Q: What does HSE06 on r²SCAN geometries give for an O atom (bonded to 2 Ga and 1 Zn; 3.00 Å from the defect) at an O vacancy with one H 4.1 Å away (charge -1; as H on metal; the missing O was bonded to 2 Ga and 1 Zn; the metals nearest to the vacant site are Zn at 1.3 Å, Ga at 1.4 Å, Ga at 2.5 Å, Ga at 3.3 Å and Ga at 3.7 Å) in amorphous Ga-Zn oxide (Ga:Zn = 2:1) (remark: such values missed their lab check; a learned potential made the glass; metals trap two of the electrons; includes a lasting rearrangement of the glass)?
A: The nuclear quadrupole coupling constant C_Q of ¹⁷O is 5.11 MHz.